First-principles data

TaVCN (P-6)
functional: SCAN
calculated band gap: 0.00 eV